amorphous Al2O3 with 7.2 OH per nm², surface O atom (bonded to 2 Al; 4.9 Å below the adsorbate-free surface's top heavy atom) beside reacted MoF6 (split into F5MoO (with O from the slab, with no bond to the surface) and F (on Al)), coverage 0.90 per nm² | r2SCAN on r2SCAN+rVV10 geometries (remark: one small patch, and a learned potential made the glass; the surface is metastable, as it has a lower form; includes a rearrangement of the slab; other products may be lower) | ground-state q_Bader(O) -1.63 e | final-state partial charge on O from Bader analysis, including the charge of the core hole -0.90 e